DFT results

film of rhombohedral Bi$_{2}$Te$_{2}$Se (0001) on hexagonal MoTe$_{2}$ (0001)
functional: r2SCAN+rVV10
work of separation: 0.28 J/m2
minimum interfacial distance: 3.80 Å
interface dipole: 0.02 eV

film of hexagonal WC (10-10) on rock-salt HgPo (100)
functional: r2SCAN+rVV10
work of separation: 1.36 J/m2
minimum interfacial distance: 2.29 Å
work function of WC minus that of HgPo: 0.84 eV

film of cubic CdSe (110) on zircon-type CaCrO$_{4}$ (101)
functional: r2SCAN+rVV10
work of separation: 0.32 J/m2
minimum interfacial distance: 2.31 Å
interface dipole: 1.07 eV

Fddd Sc2S3(001) on Ia-3 Gd2O3(110)
functional: r2SCAN+rVV10
work of separation: 1.29 J/m2
minimum interfacial distance: 1.96 Å
interface dipole: 1.93 eV

film of hexagonal MoTe$_{2}$ (0001) on cubic ZrO$_{2}$ (111)
functional: r2SCAN+rVV10
work of separation: 0.50 J/m2
minimum interfacial distance: 3.43 Å
interface dipole: -0.49 eV

film of tetragonal Ba$_{2}$ZrO$_{4}$ (001) on InSe (0001) [P6$_{3}$/mmc]
functional: r2SCAN+rVV10
work of separation: 0.30 J/m2
minimum interfacial distance: 3.21 Å
interface dipole: -0.59 eV

film of fcc Au (111) on cubic MgTe$_{2}$ (100)
functional: r2SCAN+rVV10
remark: this method failed a lab check: work of separation
work of separation: 0.91 J/m2

Pnna BiNbO4(010) on Cmc21 Ge2ON2(110)
functional: r2SCAN+rVV10
work of separation: 1.93 J/m2
minimum interfacial distance: 1.78 Å
interface dipole: -2.10 eV

Ag (111) in contact with Ti-ended Ti$_{2}$SnC (0001)
functional: r2SCAN+rVV10
work of separation: 3.33 J/m2
adhesion work (no more than twice the surface energy of the metal): 2.48 J/m2
angle of contact: 0 deg
interfacial spacing d: 2.47 Å

Ia-3 Gd2O3(110) on F-43m ZnTe(110)
functional: r2SCAN+rVV10
work of separation: 0.54 J/m2
minimum interfacial distance: 1.89 Å
interface dipole: -1.14 eV

film of cubic SiGe (110) on cubic Si (110)
functional: r2SCAN+rVV10
work of separation: 3.48 J/m2
minimum distance across the interface: 2.35 Å
interface dipole: 0.07 eV

TiN(001) on Ta-ended TaN(10−11) (tungsten carbide structure)
functional: r2SCAN+rVV10
work of separation: 2.65 J/m2
adhesion work (no more than twice the surface energy of the metal): 2.65 J/m2
angle of contact: 61 deg
interfacial spacing d: 2.25 Å

film of orthorhombic antiperovskite Ba$_{3}$GeO (010) on orthorhombic AlGaN$_{2}$ (100) [wurtzite (11-20)]
functional: r2SCAN+rVV10
work of separation: 1.26 J/m2
minimum interfacial distance: 1.77 Å
interface dipole: -1.41 eV

film of cubic MgS (100) on tetragonal PbTiO$_{3}$ (100)
functional: r2SCAN+rVV10
work of separation: 0.69 J/m2
minimum interfacial distance: 2.09 Å
interface dipole: 0.48 eV

film of trigonal Er$_{2}$O$_{2}$Se (0001) on zircon-type NbBO$_{4}$ (100)
functional: r2SCAN+rVV10
work of separation: 0.92 J/m2
minimum interfacial distance: 2.02 Å
interface dipole: -0.97 eV

Al3Sc(111) on Nb-ended NbB2(0001) (aluminium diboride structure)
functional: r2SCAN+rVV10
remark: this method failed its lab check
work of separation: 3.98 J/m2
adhesion work (no more than twice the surface energy of the metal): 3.00 J/m2
angle of contact: 0 deg

film of tetragonal InGaP$_{2}$ (100) [zincblende (110)] on cubic Ge (110)
functional: r2SCAN+rVV10
work of separation: 2.22 J/m2
minimum distance across the interface: 2.35 Å
interface dipole: 0.08 eV

CoAl (110) in contact with C49-type TiSi$_{2}$ (111)
functional: r2SCAN+rVV10
work of separation: 3.14 J/m2
adhesion work (no more than twice the surface energy of the metal): 3.14 J/m2
angle of contact: 80 deg
interfacial spacing d: 1.75 Å

P42/mnm IrO2(101) on Im-3m Na(110)
functional: r2SCAN+rVV10
work of separation: 2.09 J/m2
minimum interfacial distance: 2.20 Å
work function of IrO$_{2}$ minus that of Na: 2.47 eV

R-3c TeO3(01-12) on Pnma Ca2Sn(100)
functional: r2SCAN+rVV10
work of separation: 7.03 J/m2
minimum interfacial distance: 2.17 Å
interface dipole: 5.36 eV

Im-3m V(100) on P63mc InN(11-20)
functional: r2SCAN+rVV10
remark: this method failed a lab check: work of separation
work of separation: 5.53 J/m2

film of cubic FeNi$_{3}$ (100) on hexagonal ScB$_{2}$ (11-20)
functional: r2SCAN+rVV10
work of separation: 4.38 J/m2
minimum interfacial distance: 2.07 Å
work function of FeNi$_{3}$ minus that of ScB$_{2}$: 0.94 eV

film of orthorhombic HfSi$_{2}$ (021) on cubic HoTl (110)
functional: r2SCAN+rVV10
work of separation: 2.34 J/m2
minimum interfacial distance: 2.78 Å
work function of HfSi$_{2}$ minus that of HoTl: 1.09 eV

Cd(0001) on WSi2(110) (molybdenum disilicide structure)
functional: r2SCAN+rVV10
work of separation: 1.42 J/m2
adhesion work (no more than twice the surface energy of the metal): 0.92 J/m2
angle of contact: 0 deg
interfacial spacing d: 2.59 Å

film of hexagonal Zr (0001) on hexagonal TaSi$_{2}$ (0001)
functional: r2SCAN+rVV10
work of separation: 4.44 J/m2
minimum interfacial distance: 2.53 Å
work function of Zr minus that of TaSi$_{2}$: 0.16 eV

film of SiC (110) [F-43m] on ferroelectric orthorhombic ZrO$_{2}$ (110)
functional: r2SCAN+rVV10
work of separation: 2.59 J/m2
minimum interfacial distance: 1.67 Å
interface dipole: 1.95 eV

film of δ-Ni$_{2}$Si (100) on orthorhombic Zr$_{3}$AlN (001)
functional: r2SCAN+rVV10
work of separation: 4.09 J/m2
minimum interfacial distance: 2.32 Å
work function of Ni$_{2}$Si minus that of Zr$_{3}$AlN: 0.68 eV

film of rhombohedral KYS$_{2}$ (10-14) on chalcopyrite ZnSnSb$_{2}$ (110)
functional: r2SCAN+rVV10
work of separation: 0.42 J/m2
minimum interfacial distance: 2.55 Å
interface dipole: -0.99 eV

P6/mmm ThNi2(10-11) on Pmc21 AlInN2(010) [wurtzite (10-10)]
functional: r2SCAN+rVV10
remark: this method failed a lab check: work of separation
work of separation: 2.96 J/m2

Pc Ag2ZnSiO4(010) on P-3m1 CaMg2N2(10-11)
functional: r2SCAN+rVV10
work of separation: 1.62 J/m2
minimum interfacial distance: 1.92 Å
interface dipole: 1.75 eV

film of tetragonal Cr$_{5}$B$_{3}$ (001) on orthorhombic Ru$_{4}$Si$_{3}$ (001)
functional: r2SCAN+rVV10
work of separation: 5.23 J/m2
minimum interfacial distance: 2.30 Å
work function of Cr$_{5}$B$_{3}$ minus that of Ru$_{4}$Si$_{3}$: -0.09 eV

film of orthorhombic SrHfO$_{3}$ (010) on tetragonal PbTiO$_{3}$ (100)
functional: r2SCAN+rVV10
work of separation: 3.05 J/m2
minimum interfacial distance: 1.92 Å
interface dipole: -2.32 eV